Si3GeO8 (Pmmm) by rigid-ion Morse (force field) => mean atomic volume 8.6 A^3/atom
InGaAlSb3 (P3m1) by PBE+D3(BJ) => mean atomic volume 30.8 A^3/atom